Simulation summary

| formula | symmetry | case | theory | remark | result |
|---|---|---|---|---|---|
| monoclinic Ga3InTe2Se2 | Cm, #8 | uniaxial strain ε = -3% along [010] | HSE06+D3 | - | volume 28.7 Å3/atom |
| SrCa3Cu4 | P3m1 | - | HSE06 hybrid DFT | - | volume 28.7 Å3/atom |
| tetragonal Zn3Rh4P | I4/mmm, #139 | - | HSE06 hybrid DFT | doubtful: it includes the strain energy of another functional's geometry | formation energy per atom -0.67 eV/atom |
| rhombohedral In4NaI5 | R-3m, #166 | - | PET-OMat-S (machine-learned potential) | - | lowest optical-branch frequency at the BZ center (negative for an imaginary mode) 21.63 cm⁻¹ |
| L12-ordered AgCu3 | - | - | SCAN | doubtful: it includes the strain energy of another functional's geometry | formation energy per atom 0.09 eV/atom |
| monoclinic TiZrSe3Te | Cm, #8 | (100) biaxial strain, ε_∥ = -3%, ε_⊥ = 0 | HSE06 hybrid DFT | - | calculated band gap E_g 0.00 eV |
| L12 Cu3Pt | - | - | vdW-DF | doubtful | average v_F 5.840 10⁵ m/s |
| CaGaNO | Pca21 | - | HSE06 hybrid DFT | - | calculated band gap E_g 3.05 eV |
| rock-salt calcium monosulfide | - | - | SCAN | - | electron band mass 0.43 mₑ |
| monoclinic Sr4BaO5 | C2/m, #12 | - | LDA (VWN) | - | calculated band gap E_g 2.85 eV |
| orthorhombic CrEuSb3 | Pbcm, #57 | - | PBE+U | - | formation energy per atom -0.37 eV/atom |
| monoclinic Al4GaSc3N8 | Cm, #8 | (010)-plane biaxial strain: +2% | MS-B86bl | - | hole conductivity effective mass (directional harmonic mean) 1.153 mₑ |
| tetragonal Ca3Sr2Ba | P4/mmm, #123 | (100)-plane biaxial strain: -2% | GGA-PBEsol | - | calculated band gap E_g 0.00 eV |
| orthorhombic elemental nitrogen (N) | C2221, #20 | at p = 2 GPa | DFT-LDA | - | volume 14.4 Å3/atom |
| triclinic GaAl5P5As | P1, #1 | - | GGA-PBEsol | - | formation energy per atom -0.52 eV/atom |
| tetragonal Pd5Pt2Fe7 | P4/mmm, #123 | - | AM05 | doubtful: it includes the strain energy of another functional's geometry | formation energy per atom -0.08 eV/atom |
| rhombohedral CuLaO3 | - | - | v2-sregTM | - | DOS within ~0.2 eV of E_F 0.261 states/eV per atom |
| rhombohedral BiScCa2O6 | R-3, #148 | - | TPSS | - | volume 13.6 Å3/atom |
| rhombohedral TiCo2NiO6 | R3, #146 | - | HSE06 hybrid DFT | - | calculated band gap E_g 2.97 eV |
| rhombohedral Ca6Eu | R-3, #148 | (0001)-plane biaxial strain: +2.4% | GGA-PBEsol | - | volume 41.6 Å3/atom |
| rhombohedral Y4SeO2 | R-3m, #166 | - | r2SCAN meta-GGA | - | C33 162.2 GPa; C44 53.59 GPa; VRH Poisson's ratio 0.254; polycrystalline longitudinal sound velocity 5.409 km/s; polycrystalline shear wave velocity 3.107 km/s; Debye temperature Θ_D from the average sound velocity 381.1 K |
| orthorhombic Bi5As4S | Immm, #71 | - | GGA-PBEsol | - | DOS within ~0.2 eV of E_F 0.446 states/eV per atom |
| tetragonal NaBSe2 | I-42d, #122 | - | GGA-PBEsol | - | D_calc 4.096 g/cm^3; mean NN distance 2.273 Å; unit-cell edge length a 6.232 Å; unit cell dimension c 8.005 Å; average nearest-neighbor distance at the 4-coordinate Na site 2.852 Å |
| monoclinic Ag4Co2Ni5 | Cm, #8 | - | GGA-PBEsol | - | volume 12.7 Å3/atom |